* (001) facet of SnF4, top Sn atom (originally bonded to 6 F) carrying 2 THF, 1.65 nm² supercell: r²SCAN+rVV10 (remark: a state may be metastable) Bader charge of the Sn atom 2.81 e, total Bader charge of the ligands 0.31 e, outward displacement of the Sn atom 0.55 Å, length of the Sn atom's shortest bond to the surface 2.07 Å, number of the Sn atom's remaining bonds to the surface 5